Calculated properties

hybrid DFT (HSE06) gives ScSF (P4/nmm) a calculated band gap E$_g$ of 1.64 eV. hybrid DFT (HSE06) gives TiGaSi (Cmcm) (-2.4% biaxial strain parallel to (001)) a calculated band gap E$_g$ of 0.00 eV.